Simulation summary

Crystal & Space group & Case & Functional & Remark & Result \\
\hline
reaction RuCp2* + O* → Ru(cyclo[CCHCHCHCH])(Cp)* + OH* on Ru(10-15) & - & - & harmonic transition-state theory on RPBE//rev-vdW-DF2 & - & log10 of the reverse rate coefficient in s⁻¹ per surface site at 300 °C, for unit coverages of the reacting species -5.0 \\
Pca2_1 ZrO2 (111) slab in vacuum (5 cation layers) & - & polar axis c, with 3 H2O taken up on each face and 1 × (H⁺ taken off on the positive face and H⁺ added on the negative face) per 46 Å² cell & r2SCAN+rVV10 & not checked against measurements & longitudinal surface stress along the 7.17 Å edge of the surface cell (negative if compressive) 1.15 N/m; in-plane surface stress normal to the 7.17 Å lattice vector (positive = tensile) 1.31 N/m; magnitude of the surface stress fxy (x along the 7.17 Å cell edge) 0.35 N/m \\
zinc-blende ZnSe & F-43m & Sn on Zn's site, charge +2, no free-carrier scattering, 1e20 defects/cm³ & r2SCAN + T-matrix and Boltzmann transport & this method missed its lab check on dopants that give free carriers; the defect's scattering is probably a little low; the change in the bonds probably reaches beyond the atoms calculated & average phonon-defect scattering rate at 0.5 THz 0.037 ns⁻¹; average phonon-defect scattering rate at 1 THz 0.79 ns⁻¹; average phonon-defect scattering rate at 1.5 THz 8.0 ns⁻¹; average phonon-defect scattering rate at 2 THz 63 ns⁻¹; average phonon-defect scattering rate at 3 THz 29 ns⁻¹ \\
Mo(110) with a (2×1) array of threefold-coordinated O adatoms at a coverage of 0.5 ML & - & reaction Hf(NMe2)4 → C8H23HfN4* + H* (by C-H scission, on the surface's metal atoms; Hf(NMe2)4 = tetrakis(dimethylamido)hafnium), 1.12 nm² cell & rev-vdW-DF2//r2SCAN+rVV10 & r2SCAN+rVV10 missed its lab check on barriers; a lower path may exist; crowded by its periodic images; other bonds change too & transition-state energy relative to the separated reactants -2.02 eV \\
hydroxylated (0001) face of La2O3 in the hexagonal phase with an areal density of 10.0 OH per nm² & - & band of the bend of OH bonded to three La (the 2nd highest in wavenumber of 6 such; one mode per cell), 1.2 nm² cell & r2SCAN+rVV10 & such values missed their lab check in r2SCAN+rVV10; one of several forms of this termination & ω_harm 899 cm^-1; harmonic frequency ω of the deuterated analog (D for H) 644 cm^-1 \\
second transition state in the aqueous oxidation of the Si-Si bond of Si(SiH3)2(OH)-SiH3 (a cluster model of silicon) by HO2⁻ & - & 3 further explicit waters, etchant at 1 mol/L, multistep oxidation; at this point: Si-O forms, Si-Si breaks, O-O breaks and H transfer & B3LYP-D4/C-PCM & - & Si–Si_LG distance (LG: leaving group) 2.516 Å; magnitude of the imaginary wavenumber 340 cm^-1 \\
Heusler InMgNi2 & - & - & DFT-r2SCAN & not checked against measurements & product of bulk resistivity and electron mean free path, ρ₀λ, for constant mean free path 7.57 ×10⁻¹⁶ Ω m² \\
fluorinated rutile SnO2(110), with 4.7 terminal F and 4.7 bridging F per nm², after adsorbing 4.7 HF per nm² & - & reaction HF(g) → HF(surface, split or whole), 1.29 nm² cell & RPBE//r2SCAN+rVV10 & not checked against measurements; a rebuilt layer, which a real surface needn't reach; sensitive to the slab's thickness & average reaction energy from zero to this coverage -0.27 eV; ΔEr averaged over the coverage interval starting at 3.1 nm⁻² and ending at this coverage -0.21 eV \\
adsorbed CH3CH(CH2)OH on Cu(111) & - & - & rev-vdW-DF2 & this method missed its lab check & reaction energy to form it from the gases CH4, H2O and H2 2.62 eV \\
Pca2_1 Hf0.5Zr0.5O2 (101) slab in vacuum (6 cation layers) & - & polar axis c, Hf and Zr in alternate planes, with 3 H2O taken up on each face and 1 × (H⁺ taken off on the positive face and H⁺ added on the negative face) per 37 Å² cell & HSE06 on r2SCAN+rVV10 geometries & not checked against measurements; sensitive to the arrangement of H & vacuum-level shift on going from the negatively to the positively polarised face 1.40 eV; change in ionization potential relative to the bare film (from the bulk VBM, averaged over both surfaces) -0.83 eV \\
near-interfacial O_i defect in an a-HfO2/a-InGaZnO4 stack & - & 0.5 Å into the amorphous HfO2 from interface 1, bonded to 1 Hf + 1 O + 1 Zn at charge 0, bonded to 1 Hf + 1 In + 1 Zn at charge -2 & DFT-HSE06 & one site in one model; one charge is only metastable; its depth differs with its charge; this method missed its lab check; includes rebonding & ΔQ between the relaxed geometries of charge states 0 and -1 14.9 amu^½ Å \\
solid Nb(C5H15N2Si)2(NHtBu)(NtBu) (C5H15N2Si has SMILES CN(C)[N-][Si](C)(C)C) & - & molecular crystal, space group P21/c, 4 formula units per primitive cell, an ordered model of a disordered crystal & r2SCAN-D4//rev-vdW-DF2 & the same calculation in rev-vdW-DF2 missed its lab check on differences between like compounds & electronic sublimation energy (no vibrational corrections) 113.0 kJ mol⁻¹; subl. enthalpy (298 K, ΔE_static − 2RT approximation) 108.0 kJ mol⁻¹; D4 dispersion correction to the static sublimation energy 85.8 kJ mol⁻¹ \\
diamond cubic Si & Fd-3m, no. 227 & diffusion of interstitial potassium, path: the lowest for long-range travel, charge +1 & DFT-r2SCAN & this method missed its lab check & activation energy for migration under hydrostatic strain, volume change -1.5% 1.472 eV; activation energy for migration under hydrostatic strain, volume change +1.5% 1.440 eV; minimum hopping barrier among orientations at ε_biaxial = -2% in the (001) plane 1.471 eV; minimum hopping barrier among orientations at ε_biaxial = +2% in the (001) plane 1.419 eV; migration energy at -1% strain under uniaxial stress along [110], most favorable orientation 1.388 eV; migration energy at +1% strain under uniaxial stress along [110], most favorable orientation 1.376 eV \\
an isolated pair of neutral Ti and Fe atoms & - & lowest electronic state found, spin-unrestricted & scalar-relativistic r2SCAN & - & mean-square total spin ⟨S²⟩ at a distance of 1.1 Å 0.00; mean-square total spin ⟨S²⟩ at a distance of 1.2 Å 0.00; mean-square total spin ⟨S²⟩ at a distance of 1.3 Å 0.11; mean-square total spin ⟨S²⟩ at a distance of 1.4 Å 0.10; mean-square total spin ⟨S²⟩ at a distance of 1.5 Å 0.07 \\
low-density amorphous InGaZnO4 (5.24 g/cm³) & - & In atom (bonded to 5 O; to 4 O without the defect; 2.82 Å from the defect) at an O vacancy holding one H (charge +1; as H on metal; the missing O was bonded to 2 In and 2 Zn; nearest metals Zn at 1.7 Å, In at 2.3 Å, Zn at 2.4 Å, In at 2.8 Å and Zn at 4.3 Å) & DFT-r2SCAN & such values missed their lab check, which had only other elements; a learned potential made the glass; includes a lasting rearrangement of the glass; the sign means little, as η is near 1 & ¹¹⁵In NQCC (C_Q) 233 MHz; quadrupolar asymmetry parameter ηQ 0.93 \\
amorphous Al2O3 surface with OH at an areal density of 7.2 nm⁻² & - & surface Al atom (bonded to 4 O, and to O of the adsorbate; 1.6 Å below the adsorbate-free surface's top heavy atom) beside intact adsorbed Hf(OMe)4, coverage 0.90 per nm² & r2SCAN on r2SCAN+rVV10 geometries & one small patch, and a learned potential made the glass; the surface is metastable, as it has a lower form; partly dissociated, with a bond stretched by over 18%; a bond of the surface opens & atoms-in-molecules (AIM) charge on Al in the ground state 2.50 e; Bader charge of Al with the core hole (hole charge included) 2.96 e \\